Simulation summary

[r2SCAN+rVV10] amorphous SiO2 film surface with an areal OH density of 4.1/nm², TiBr4 adsorbed, supercell area of 1.45 nm² (remark: not checked against measurements; one patch of a glass that a learned potential made; the reference surface relaxed to a lower form; the slab has a lower form): molecular adsorption energy (negative if bound) = -0.75 eV